Calculated properties

r2SCAN+rVV10 run on Rb2Nb3Br9 [C2/m] finished: E_form = -1.35 eV/atom
r2SCAN+U run on Ba3CoSb2O9 [P-3m1] finished: E_form = -2.36 eV/atom
r²SCAN run on LiMg(NH3)2(BH4)3 [P63/m] finished: E_form = -0.35 eV/atom
r²SCAN run on orthorhombic uranium metal finished: E_form = 0.00 eV/atom
r2SCAN+rVV10 run on Cu2GeTe2Se [Imm2] finished: E_form = -0.14 eV/atom
r²SCAN run on Dy6SeO12 [R-3] finished: E_form = -3.28 eV/atom
r2SCAN+rVV10 run on CaLa2YSb4 [P2/m] finished: E_form = -1.32 eV/atom
r²SCAN run on Au8GaGe2 [P2/m] finished: E_form = 0.03 eV/atom
r2SCAN+U run on YNiF5 [C2/c] finished: E_form = -3.49 eV/atom
r²SCAN run on Ru2PdAl3 [Cmmm] finished: E_form = -0.88 eV/atom
r²SCAN run on AuAlS2 [P2/c] finished: E_form = -0.81 eV/atom
r2SCAN+rVV10 run on LiTlAgCl5 [C2/c] finished: E_form = -1.14 eV/atom